Computed values

Compound & Symmetry & Case & Theory & Plasma energy of the free electrons [eV] \\
\hline
Sc4In3Al & P4/mmm & wavelength: 1064, thickness: 10 & r2SCAN, from the optical spectrum & 3.39 \\